Simulation summary

Crystal, Space group, System, Functional, Remark, Principal ⁹¹Zr hyperfine value (smallest in size) [MHz], Principal ⁹¹Zr hyperfine value (middle in size) [MHz], Principal ⁹¹Zr hyperfine value (largest in size) [MHz]
monoclinic ZrO2, P21/c, "Cl on O's site next to Ga on Zr's site, charge -1, spin 1/2, on the O site with 3 Zr at a mean 2.09 Å, about C1 symmetry, nucleus: Zr with 7 O at 2.05 to 2.30 Å, 3.29 Å from the atom with the most spin", DFT-HSE06, "hardly checked against measurements for such a metal; this charge is never the stable one; much of the isotropic part may be the PAW potential's error; the isotropic part is numerically unsure by about 3 MHz; the orbital term is left out, and may be large; the isotropic part lacks core polarization", 6.20, 8.74, 10.5